{"compound": "Al diffusion along the coincidence interface of Ru(0001) with O-terminated α-quartz SiO2(0001)", "system": "matched at 13:4 surface cells, rotated by 13.9°, SiO2 strained by -0.9% and -0.9%", "method": "r2SCAN", "remark": "this method missed its lab check; an idealized interface; may depend on the cell's width", "E_m(Al_i) along [2-1-10], interstitial or interstitialcy [eV]": 2.11, "E_m(Al_i) along [01-10], interstitial or interstitialcy [eV]": 2.11}